Task: estimate the PET-OMat-S (machine-learned potential) result for FePd (iron palladium) (I4₁/amd).
Answer: lowest optical phonon at the zone centre (negative if imaginary) 152.0 cm⁻¹

Task: estimate the SevenNet-l3i5 (machine-learned potential) result for CaIrAs (P6̄m2).
Answer: lowest optical phonon at the zone centre (negative if imaginary) 47.13 cm⁻¹